Simulation summary

crystal	symmetry	functional	remark	result
pre-perovskite TiPbO$_3$	I4/m	r2SCAN	no self-trapped carrier was found	self-trapping energy E$_{ST}$ for electrons 0.00 eV; small electron polaron binding energy on a metal or metalloid site 0.00 eV
Zn$_{24}$Ca$_7$SrO$_{32}$	P1	B3LYP	-	mass density 4.66 g/cm3; ΔE vs. competing phases 86 meV per atom